At the r²SCAN level, Rb2NaAu7 (Cmmm) shows a ΔE_f of -0.3 eV atom⁻¹.

At the r²SCAN level, BaRh₂Cu (R3m) (remark: the magnetic order is undecided) shows a magnetic moment per atom of 0.0 Bohr magnetons per atom.